First-principles data

formula, case, method, remark, result
amorphous In2O3, "In atom (bonded to 6 O; 3.84 Å from the defect) at interstitial H (charge +1; as a hydroxyl; nearest metals In at 2.9 Å, In at 2.9 Å, In at 2.9 Å, In at 3.1 Å and In at 3.1 Å)", LAK on r2SCAN geometries, "such values missed their lab check, which had only other elements; a learned potential made the glass", ¹¹⁵In quadrupolar coupling constant C_Q 205 MHz
the reaction MoI4(g) + 4/3 BH3(g) → Mo(s) + 4/3 BI3(g) + 2 H2(g), -, CCSD(T) with measured sublimation enthalpies, -, ΔHr at 298 K -2.08 eV
"thermal ALD of RuSi on Ru/Si-terminated CsCl-type RuSi(110) from Ru(acac)3, then SiH3N(CH3)2", "doses: 10 Pa for 2 s then 100 Pa for 10 s, with 5 s purges, acac: acetylacetonate", a mean-field microkinetic model on optB88-vdW//rev-vdW-DF2 (worse than guessing on published processes), "this model missed its lab check; the model has no sink for the precursor's carbon, so any that stays limits growth; saturation is unsure, as dense layers rebuild the surface; no growth of RuSi, with solid SiO2 favoured; that may be false, as this functional puts deposition too far uphill", net growth per cycle (GPC) of Ru at 400 °C 0.00 atoms/nm²; net growth per cycle (GPC) of Si at 400 °C 0.00 atoms/nm²
the reaction C2H5* → C2H4* + H* on Al/Co-terminated CoAl(110), -, rev-vdW-DF2, this method missed its lab check, forward activation barrier from the adsorbed reactant 0.17 eV
two-atom system of uncharged Pd and Cd in free space, "lowest electronic state found, relative to the separated-atom limit", scalar-relativistic PBE0, not checked against measurements, interaction energy at a separation of 0.8 Å 602.3 eV; interaction energy at a separation of 0.9 Å 374.0 eV; interaction energy at a separation of 1 Å 241.4 eV; interaction energy at a separation of 1.1 Å 157.8 eV; interaction energy at a separation of 1.2 Å 103.5 eV; interaction energy at a separation of 1.3 Å 68.01 eV
an extra In atom in amorphous Si4O5N2, "charge +2, Fermi level at mid-gap, mean over cells' lowest sites", PBEsol on r2SCAN geometries, not checked against measurements; a learned potential made the glass, heat of solution relative to bulk In 3.00 eV; insertion energy relative to an isolated In atom 0.28 eV
reaction SiH2I2* → SiHI2* + H* on Si-terminated CoSi2(111) precovered with 4.0 (Cp) per nm², supercell area of 1.49 nm², rev-vdW-DF2, "not checked against measurements; the layer rearranges into a higher form than its reference, and a lower one may exist", reaction energy for separately adsorbed reactants and products 0.31 eV
C2H2 adsorbed on Al/Sc-terminated Al3Sc(111), -, optB88-vdW//rev-vdW-DF2, the same calculation in rev-vdW-DF2 missed its lab check, chemisorption or physisorption energy (negative if bound) -2.35 eV; energy of formation from CH4(g) and H2(g) 2.08 eV
amorphous InGaZnO4 with a low mass density of 5.24 g cm⁻³, "O atom (neighbours Zn at 1.93 Å (which has 4 O), In at 2.10 Å (6 O), Zn at 2.11 Å (5 O), In at 2.16 Å (5 O)), melt-quench model no. 2, without defects, 1 eV smearing, energy calibration from the experimental ZnO peak position", r2SCAN with a full core hole, such values missed their lab check; a learned potential made the glass, "O K-edge XANES onset energy at σ = 0.25 Mb 531.89 eV; E_centroid (O K-edge XAS, 528–548 eV) 538.45 eV; O K-edge XAS peak position (1st of 3 peaks) 534.0 eV; energy of the 2nd of 3 maxima in the oxygen K-edge X-ray absorption spectrum 537.8 eV; energy of the 3rd of 3 absorption maxima at the oxygen K edge 540.3 eV"
"monoclinic Hf0.5Zr0.5O2 (P21/c) with La on 6.25% of its metal sites, 1.56% of its O sites vacant as charge compensation and an extra 3.12% vacant without it", "unstressed, disorder represented by a single Hf15Zr15La2O61 quasirandom cell", DFT (r2SCAN), not checked against measurements, "⟨ε^S⟩, static relative permittivity 20.1; ⟨ε∞⟩ 5.24; lowest principal static dielectric constant at constant strain 16.7; median principal value of the static relative permittivity tensor, constant strain 20.8; largest eigenvalue of the static dielectric tensor at fixed strain 22.9"
Al-N3 dangling bond near the polar Al0.25Ga0.75N/Si3N4 interfaces, "0.7 Å into the Al0.25Ga0.75N from interface 1, the metal face, (0001), of Al0.25Ga0.75N against Si3N4, total charge 0, reaction: Al-H + H′2 → Al-H′ + HH′", r2SCAN+rVV10, "one path at one site in one model; more than one step, with one saddle converged; not checked against measurements", transition state (TS) energy with the non-interacting neutral passivated defect and H2 gas molecule as the reference 1.63 eV
hydroxylated (101) surface of α-cristobalite SiO2 with 4.9 single silanol groups nm⁻², "etch step (*NH)3SiF + H(g) → (*NH)2SiF• + *NH2 (H• breaking the Si-N back bond, from the N side; NH in place of three of the site's O neighbours), 1.63 nm² supercell", r2SCAN+rVV10, -, "change in zero-point energy on adsorption, before reaction 0.05 eV; zero-point contribution to the reaction energy, referenced to the separated reactants and taken to the product 0.28 eV"